Simulation summary

r2SCAN+U gives V3O5F (space group Pc) a net magnetic moment of 0.44 μB per atom. r2SCAN+rVV10 gives Ce3SiCl3 (space group Pm-3m) a net magnetic moment of 0.00 μB per atom. r2SCAN+rVV10 predicts that Pu3I7Cl (space group P3m1) has a net magnetic moment of 1.45 μB per atom. r2SCAN gives GdRh2In (space group P4/mmm) a net magnetic moment of 1.76 μB per atom. r2SCAN+U predicts that Ag2Ni3F8 (space group C2/m) has a net magnetic moment of 0.46 μB per atom. r2SCAN predicts that V5Cr (space group Cmmm) has a net magnetic moment of 0.15 μB per atom. r2SCAN+U predicts that Ag3CuPd3O8 (space group C2/m) has a net magnetic moment of 0.00 μB per atom. r2SCAN+U gives NaSnMoF6 (space group P-31c) a net magnetic moment of 0.33 μB per atom.